First-principles data

crystal & space group & case & method & remark & result \\
\hline
H-saturated 4H-SiC(0001) with single-bilayer steps & - & reaction SiH2(g) + H* → SiH3* (insertion in a surface bond) at a surface C atom at a step's edge, 2.62 nm² surface cell & rev-vdW-DF2//r2SCAN+rVV10 & not checked against measurements; a barrierless path may exist & E$_a$ (relative to the adsorbed state) 0.64 eV; backward reaction barrier 2.53 eV; overall energy barrier (largest rise from any state to a later one) 0.64 eV \\
clean Mo(110) surface & - & surface Mo atom (bonded to 10 Mo, and to N of the adsorbate; 0.2 Å above the adsorbate-free surface's top heavy atom; one of 3 alike) beside intact adsorbed ZrCp(NMe2)3, θ = 0.89 nm⁻² & r2SCAN on r2SCAN+rVV10 geometries & - & ground-state Bader charge of Mo 0.17 e; Bader charge of Mo with the core hole (hole charge included) -0.28 e; range of initial-state Mo 3d5/2 core-level shifts among like atoms (max − min) 0.07 eV \\
isolated neutral P–Pb diatomic system & - & lead projectile, phosphorus target at rest, energies in the laboratory system, classical scattering by the repulsive branch of the lowest state identified & scalar-relativistic r2SCAN & not checked against measurements & stopping cross section due to elastic nuclear collisions at 769 eV 758 eV Å²; stopping cross section due to elastic nuclear collisions at 2307 eV 1400 eV Å²; stopping cross section due to elastic nuclear collisions at 7690 eV 2510 eV Å²; stopping cross section due to elastic nuclear collisions at 23069 eV 3790 eV Å² \\
YAl$_2$ & Fd-3m, No. 227 & $\mathrm{V_{Al}}$ defect & RPBE + dilute-defect thermodynamics & not checked against measurements & effective defect formation energy in the stoichiometric compound at low temperature 1.59 eV \\
(2×1)-reconstructed Ge(100) surface with each dimer atom capped by a single H & - & ordered monolayer of the alkyne C8H6 (Ge-H* + R-C≡CH → Ge-CH=CHR*, R = phenyl), molecular coverage 3.13 nm⁻², 2 per periodic cell & optB88-vdW on rev-vdW-DF2 geometries & this kind of calculation missed its lab check; such changes were mostly too negative & work function change upon coating (vacuum level shift, no band bending) -0.79 eV \\
cleavage of the Zr-O bond in Zr(OH)$_3$-OSi(OH)$_3$ (a model cluster for Zr silicate) by aqueous HF & - & 3 additional explicit water molecules, 1 M etchant, pathway in which the metal first binds the incoming group & ωB97M-V/C-PCM//B3LYP-D4 & this method missed its lab check; the change with temperature is unreliable; the metal has fewer neighbors than in many solids, so may react far more easily than its film; the metal may hold too few waters; ωB97M-V's barriers on metals are below measured ones; forms with a further bridge, which can be much lower, were left out & log10(k$_{Eyring}$/s⁻¹) per bond at 80 °C with 1 mol/L etchant 1.6 \\
unsupported (001) nanosheet comprising 6 cationic layers of m-Hf$_{0.5}$Zr$_{0.5}$O$_2$ (P21/c) & - & alternating Hf/Zr layers, 1 × (3 O → 2 N) substitution per face per 27 Å² cell & LDA on r2SCAN+rVV10 geometries & not checked against measurements & surface energy σ (mean of both faces, relative to the crystal and free NH3 and H2O at 0 K) 5.18 J/m2; energy measured from bulk monoclinic (P21/c) and reservoirs of free NH$_3$ and H$_2$O at 0 K 1433.8 meV per cation; E(parent bulk) − E(monoclinic P21/c bulk) 0.3 meV per cation; substitution energy relative to the bare film per 3 O replaced with 2 N, with NH$_3$ as reactant and H$_2$O as product (negative if favourable) 5.437 eV; magnitude of the vacuum-level step across the film 0.05 eV \\
a-HfO$_2$ with a surface OH coverage of 6.7 per nm² & - & reaction O-H* + HfCp2Me2 → O-Hf(C5H5)2Me* + CH4 (HfCp2Me2 = bis(cyclopentadienyl)dimethylhafnium) at a full inhibitor layer of bis(dimethylamino)dimethylsilane (bound by SiMe2(NMe2)2 + H* → SiC4H12N* + C2H7N; 1.7 per nm²), less one molecule per cell,, supercell area 1.19 nm², p$_{gas}$ = 10 Pa & transition-state theory on HSE06-D3(BJ)//r2SCAN+rVV10 & not checked against measurements; one patch of a glass that a learned potential made; with estimated vibrations & base-10 logarithm of the per-site net rate in s⁻¹ at 150 °C, assuming no competing reactions -2.7; base-10 logarithm of the per-site net rate in s⁻¹ at 250 °C, assuming no competing reactions -1.0; base-10 logarithm of the per-site net rate in s⁻¹ at 350 °C, assuming no competing reactions -1.3 \\
W native oxide, modeled as a-WO$_3$ with 4.1 OH/nm² & - & reaction [C2H3O2]* + HfCl4 → Cl* + [C2H3O2]HfCl3 at a full inhibitor layer of acetic acid (bound by AcOH + OH* → C2H3O2* + H2O; 3.4 per nm²), 1.46 nm² supercell & r2SCAN+rVV10 & not checked against measurements; an unconfirmed saddle; one patch of a glass that a learned potential made & apparent activation energy relative to the separated reactants 0.54 eV; activation energy E$_a$ referenced to the adsorbed state 1.98 eV \\
the reaction Ir(C2H4)2* → Ir(C2H4)* + C2H4* on Al/Ir-terminated IrAl(110) & - & - & r2SCAN+rVV10//rev-vdW-DF2 & the same calculation in rev-vdW-DF2 missed its lab check & E$_a$ from the adsorbed reactant 0.76 eV \\
2H-WSe$_2$ & - & $\mathrm{V_{W}}$ defect, 2H polytype, at the measured lattice, charge 0, atom: W with 6 Se at 2.44 to 2.56 Å, 3.3 Å from the defect & r2SCAN & the ground state's spin is unsure & ground-state Bader charge of W 1.17 e; W Bader charge variation ΔQ with respect to the perfect lattice 0.09 e \\
monoclinic P21/c ZrO$_2$ with 3.12% cation-site Ba doping and 1.56% of O sites vacant for charge compensation & - & coherent with the (001) plane of the polar phase at +3% biaxial strain, in its own most stable orientation, one SQS supercell (Zr$_{31}$BaO$_{63}$) & LDA & not checked against measurements & computed bandgap energy (counting any defect levels) 3.59 eV \\
gaseous Se(SH) & - & name: (sulfanyl)selenium & r2SCAN-D4//ωB97X-D3(BJ) & not checked against measurements & VIE 9.07 eV; VEA 1.69 eV; adiabatic electron affinity (EA_a) 1.83 eV; vertical electron detachment energy of the anion 1.91 eV \\
4H-SiC/SiO$_2$ heterostructure formed on the polar faces (model no. 4) & - & O atom (bonded to 2 Si at 1.63 to 1.64 Å with an angle of 134°; 5.4 Å into the amorphous SiO2 from the interface at the C face (000-1) of 4H-SiC) in a stack & HSE06 ΔSCF & atoms' shifts narrowly missed their lab check; one small model of the interface & O 1s BE shift (reference: mean peak position inside the amorphous SiO$_2$ film) 0.07 eV \\
clean Cu(111) surface & - & reaction C4H4N* + H2O → pyrrole + OH* at a full inhibitor layer of pyrrole (bound by pyrrole → C4H4N* + ½ H2; 4.0 per nm²), supercell area 1.48 nm², p$_{gas}$ = 10 Pa & transition-state theory on optB88-vdW//r2SCAN+rVV10 & r2SCAN+rVV10 missed its lab check on layers' densities and losses & base-10 logarithm of the reverse rate coefficient in s⁻¹ at 250 °C 12.1; log10 of the reactive sticking probability at 250 °C -4.4 \\
gaseous (tert-butylimido)tris(ethylmethylamido)tantalum (Ta(NtBu)(NEtMe)3) & - & C atom (bonded to 2 H, N and C; one of 3 alike), isolated molecule & HSE06 ΔSCF on r2SCAN+rVV10 geometries & its lab check passed, but lacked some of these elements & C 1s ionization potential (IP, relative to vacuum, aligned to one experimental line) 290.85 eV; C 1s core-level shift with respect to C bound to 4 H atoms in gaseous CH$_4$ 0.01 eV \\
+2 charged peroxide defect (self-trapped holes) in amorphous InGaZnO$_4$ & - & on atoms within a few Å of an O site at the VBM, initially bonded to Zn (1.87 Å), Zn (1.90 Å) and In (2.06 Å) & r2SCAN & a learned potential made the glass; not checked against measurements, and a related check on crystals missed; one site in one model; the holes would rather be in the valence band & (0/2+) charge transition level below the CBM 1.72 eV; (0/2+) charge transition level above the VBM -0.27 eV \\
OH-covered wurtzite ZnO(0001) with 5.6 bridging OH groups per nm² & - & reaction O-H* + In(NMe2)3 → O-In(NMe2)2* + HNMe2 (first ligand exchange), 1.08 nm² surface cell & RPBE//r2SCAN+rVV10 & r2SCAN+rVV10 missed its lab check on barriers; the polar slab has an unscreened field & E$_a$ (relative to the adsorbed state) -0.25 eV; TS energy vs. separated reactants -0.64 eV; E$_b$,rev referenced to the adsorbed products 0.48 eV; overall energy barrier including desorption (largest rise from any state to a later one) 0.00 eV \\
SiH$_3$Cl adsorbate on the Ni/Si-terminated NiSi(111) facet & - & - & detailed balance with unit sticking on optB88-vdW//rev-vdW-DF2 & the same calculation in rev-vdW-DF2 missed its lab check on binding energies & log₁₀ of the desorption rate coefficient in s⁻¹ at 200 °C 11.0; log₁₀ of the desorption rate coefficient in s⁻¹ at 300 °C 11.6; log₁₀ of the desorption rate coefficient in s⁻¹ at 400 °C 12.0 \\
Co(0001) with adsorbed CH$_3$CH(CH)NC(CH$_3$)NCH(CH$_3$)CH$_3$ & - & - & optB88-vdW//rev-vdW-DF2 & the same calculation in rev-vdW-DF2 missed its lab check & formation energy E$_f$ with respect to gaseous CH$_4$, NH$_3$ and H$_2$ 6.12 eV \\
vacancy-compensated Sc-doped Pca2₁ Hf$_{0.5}$Zr$_{0.5}$O$_2$, Sc on 6.25% of cation sites and vacancies on 1.56% of O sites & - & (111) epitaxial film, 0% biaxial strain, alloy modeled by one Hf$_{15}$Zr$_{15}$Sc$_2$O$_{63}$ SQS & PBEsol & not checked against measurements & mean static dielectric constant at fixed strain 24.0; static dielectric constant perpendicular to the film plane at constant strain 23.7; mean optical dielectric constant 5.28; static dielectric tensor component ε$_{11}$ at fixed strain, with 1 along the long axis a 21.0; static dielectric constant along b at fixed strain 25.7; static dielectric constant parallel to the polarization axis c at constant strain 25.3 \\
gas-phase dissociative electron attachment e⁻ + Ru(allyl)Br → RuBr + allyl⁻ & - & - & r2SCAN-D4//ωB97X-D3(BJ) & not checked against measurements & thermodynamic threshold energy at 0 K 2.85 eV \\
monoclinic HfO$_2$(010) sandwiched between TiN(001) electrodes & - & O atom (bonded to 4 Hf at 2.18 to 2.65 Å; 2.1 Å from the defect's centre; 3.8 Å into the monoclinic HfO2(010) from the electrode's outer plane) at interstitial H (1.7 Å into the monoclinic HfO2(010) from the electrode's outer plane) in a stack & r2SCAN ΔSCF & atoms' shifts narrowly missed their lab check; one small model of the interface; the stack has a lower, rebuilt form; includes a wider rearrangement of the stack; atoms move off their sites; the oxide's binding energies are probably too high & O 1s binding energy relative to the Fermi level, calibrated to one measured line 530.85 eV \\
Ti in place of one Co atom 3.0 Å below the Co/Si-terminated CoSi(100) surface & - & - & rev-vdW-DF2 & - & height of Ti relative to the top atomic plane of the clean surface -2.83 Å; off-center displacement of Ti 0.22 Å; r(Ti–nearest Co) 2.46 Å; r(Ti–nearest Si) 2.49 Å; Ti Bader charge 1.18 e; largest atomic displacement in the host lattice 0.43 Å \\